Fe17Pr2C3 [R-3m]; r2SCAN; local magnetic moment on Pr excluding 4f moments: -0.13 μ_B; local magnetic moment on C excluding 4f moments: -0.16 μ_B
C22H18CuEr2N2O18 [P-1]; r2SCAN+rVV10; local magnetic moment on N excluding 4f moments: 0.05 μ_B; local magnetic moment on Cu excluding 4f moments: 0.67 μ_B
NiNdB5O10 [P21/c]; r2SCAN+U; local magnetic moment on Ni excluding 4f moments: 1.73 μ_B
Fe2Ho2O7 [Fd-3m]; r2SCAN+U; local magnetic moment on Fe excluding 4f moments: 3.61 μ_B
Ga6Fe6Er [Immm]; r2SCAN; local magnetic moment on Er excluding 4f moments: -0.15 μ_B
ErFe4Al8 [I4/mmm]; r2SCAN; local magnetic moment on Er excluding 4f moments: -0.11 μ_B; local magnetic moment on Fe excluding 4f moments: 1.98 μ_B
UDyCa2O6 [R3]; r2SCAN+U; local magnetic moment on U excluding 4f moments: 0.90 μ_B
Ca3Nd2PuN6 [C2/m]; r2SCAN; local magnetic moment on Pu excluding 4f moments: 2.32 μ_B
CuHo2Ge4O12 [P-1]; r2SCAN; local magnetic moment on Cu excluding 4f moments: 0.71 μ_B
MoPaDyO6 [P42nm]; r2SCAN; local magnetic moment on Pa excluding 4f moments: 0.08 μ_B; local magnetic moment on Mo excluding 4f moments: 1.04 μ_B
PaEr2K2S6 [C2/m]; r2SCAN+rVV10; local magnetic moment on Pa excluding 4f moments: 0.90 μ_B
Ho3Co11B4 [P6/mmm]; r2SCAN; local magnetic moment on B excluding 4f moments: -0.03 μ_B
Nd2LiSi2 [P4/mbm]; r2SCAN; local magnetic moment on Li excluding 4f moments: 0.08 μ_B; local magnetic moment on Nd excluding 4f moments: 0.10 μ_B